[rev-vdW-DF2//r2SCAN+rVV10] a-Si₂N₂O (NH₂: 1.7 nm⁻², OH: 3.4 nm⁻², NH: 3.4 nm⁻²), SiH3Cl adsorbed, 1.18 nm² cell (remark: not checked against measurements; one patch of a glass that a learned potential made; the slab has a lower form): molecular ΔE_ads (negative for binding) = -0.39 eV
[r2SCAN+rVV10] amorphous SiO2 with 4.1 OH per nm², tetrakis(tert-butoxo)hafnium adsorbed on a full inhibitor layer of bis(dimethylamino)dimethylsilane (bound by SiMe2(NMe2)2 + H* → SiC4H12N* + C2H7N; 2.1 per nm²), 1.45 nm² cell (remark: not checked against measurements; crowded by its periodic images; one patch of a glass that a learned potential made; the slab has a lower form): molecular ΔE_ads (negative for binding) = -0.95 eV
[r2SCAN+rVV10] clean (111) surface of copper, tetrakis(dimethylamido)hafnium adsorbed on a full inhibitor layer of pivalic acid (bound by tBuCOOH → C5H9O2* + ½ H2; 3.4 per nm²), 1.48 nm² cell (remark: not checked against measurements): molecular ΔE_ads (negative for binding) = -0.62 eV
[rev-vdW-DF2//r2SCAN+rVV10] amorphous Si₃N₄ film surface with NH₂ and NH site densities of 4.3 and 4.3 nm⁻², respectively, MoO2Cl2 adsorbed on a full inhibitor layer of phenol (bound by phenol → C6H5O* + H*; 1.7 per nm²), 1.16 nm² cell (remark: not checked against measurements; one patch of a glass that a learned potential made; the slab has a lower form): molecular ΔE_ads (negative for binding) = -1.19 eV
[optB88-vdW//r2SCAN+rVV10] clean (110) surface of tungsten, (cyclopentadienyl)tris(dimethylamido)hafnium adsorbed on a full inhibitor layer of trimethoxy(phenyl)silane (bound by SiPh(OMe)3 → SiC9H13O3* + ½ H2; 1.3 per nm²), less one molecule per cell,, 1.48 nm² cell (remark: not checked against measurements): molecular ΔE_ads (negative for binding) = -1.58 eV
[optB88-vdW//r2SCAN+rVV10] a-Al₂O₃ with an OH site density of 7.2 sites/nm², (cyclopentadienyl)indium adsorbed, 1.11 nm² cell (remark: not checked against measurements; one patch of a glass that a learned potential made; the adsorbed molecule has a nearly broken bond; the slab has a lower form): molecular ΔE_ads (negative for binding) = -1.10 eV
[optB88-vdW//r2SCAN+rVV10] clean (110) surface of molybdenum, diethylzinc adsorbed on a full inhibitor layer of (dimethylamino)trimethylsilane (bound by SiMe3(NMe2) → SiC5H14N* + ½ H2; 2.0 per nm²), less one molecule per cell,, 1.54 nm² cell (remark: not checked against measurements): molecular ΔE_ads (negative for binding) = -1.80 eV
[rev-vdW-DF2//r2SCAN+rVV10] clean (0001) surface of ruthenium, octylphosphonic acid adsorbed, 1.57 nm² cell (remark: this method missed its lab check on desorption; crowded by its periodic images): molecular ΔE_ads (negative for binding) = -1.88 eV
[optB88-vdW//r2SCAN+rVV10] bare WC(0001), ending in W, aniline adsorbed, 0.88 nm² cell (remark: not checked against measurements): molecular ΔE_ads (negative for binding) = -2.92 eV
[r2SCAN+rVV10] a-HfO₂ with an OH site density of 6.7 sites/nm², tricarbonyl(trimethylenemethane)ruthenium adsorbed on a full inhibitor layer of butanethiol (bound by BuSH + OH* → C4H9S* + H2O; 3.3 per nm²), 1.19 nm² cell (remark: not checked against measurements; one patch of a glass that a learned potential made): molecular ΔE_ads (negative for binding) = -0.70 eV
[HSE06-D3(BJ)//r2SCAN+rVV10] a-Ta₂O₅ with an OH site density of 4.7 sites/nm², bis(ethylcyclopentadienyl)ruthenium adsorbed on a full inhibitor layer of bis(dimethylamino)dimethylsilane (bound by SiMe2(NMe2)2 + H* → SiC4H12N* + C2H7N; 3.1 per nm²), 1.27 nm² cell (remark: not checked against measurements; one patch of a glass that a learned potential made; the slab has a lower form): molecular ΔE_ads (negative for binding) = -0.66 eV
[r2SCAN+rVV10] buckled-dimer p(2×2) phase of the clean Si₀.₅Ge₀.₅ (100) face, AsH3 adsorbed, 1.22 nm² cell (remark: not checked against measurements; one random arrangement of the alloy): molecular ΔE_ads (negative for binding) = -0.98 eV
[rev-vdW-DF2//r2SCAN+rVV10] hydroxylated monoclinic ZrO₂(1̄11) with 4.5 bridging OH nm⁻², tricarbonyl(trimethylenemethane)ruthenium adsorbed on a full inhibitor layer of acetic acid (bound by AcOH + OH* → C2H3O2* + H2O; 4.5 per nm²), 1.33 nm² cell (remark: not checked against measurements): molecular ΔE_ads (negative for binding) = -0.59 eV
[r2SCAN+rVV10] bare C54-TiSi2(001), tricarbonyl(trimethylenemethane)ruthenium adsorbed on a full inhibitor layer of 3-hexyne (bound by hexyne → C6H9* + H*; 2.6 per nm²), less one molecule per cell,, 1.57 nm² cell (remark: not checked against measurements; the slab has a lower form): molecular ΔE_ads (negative for binding) = -1.05 eV
[HSE06-D3(BJ)//r2SCAN+rVV10] model native oxide of Mo: a-MoO₃, 4.1 OH nm⁻², H2 adsorbed on a full inhibitor layer of (dimethylamino)trimethylsilane (bound by SiMe3(NMe2) + H* → SiC3H9* + C2H7N; 2.7 per nm²), 1.46 nm² cell (remark: r2SCAN+rVV10 missed its lab check on layers' densities and losses; one patch of a glass that a learned potential made): molecular ΔE_ads (negative for binding) = 0.00 eV
[r2SCAN+rVV10] OH/H-terminated Si(100)-(2×1) (one of each per dimer, all OH on the same side of the dimer row), bis(ethylcyclopentadienyl)ruthenium adsorbed on a full inhibitor layer of (dimethylamino)trimethylsilane (bound by SiMe3(NMe2) + H* → SiC3H9* + C2H7N; 3.4 per nm²), 1.18 nm² cell (remark: not checked against measurements; crowded by its periodic images): molecular ΔE_ads (negative for binding) = -0.66 eV
[optB88-vdW//r2SCAN+rVV10] amorphous TiO2 with 4.1 OH per nm², H2O adsorbed on a full inhibitor layer of (dimethylamino)trimethylsilane (bound by SiMe3(NMe2) + H* → SiC3H9* + C2H7N; 3.4 per nm²), 1.46 nm² cell (remark: r2SCAN+rVV10 missed its lab check on layers' densities and losses; one patch of a glass that a learned potential made): molecular ΔE_ads (negative for binding) = -0.45 eV
[ωB97M-V//r2SCAN+rVV10] W native oxide, modeled as a-WO₃ with 4.1 OH/nm², tricarbonyl(trimethylenemethane)ruthenium adsorbed on a full inhibitor layer of (dimethylamino)trimethylsilane (bound by SiMe3(NMe2) + H* → SiC3H9* + C2H7N; 2.7 per nm²), 1.46 nm² cell (remark: not checked against measurements; one patch of a glass that a learned potential made): molecular ΔE_ads (negative for binding) = -0.51 eV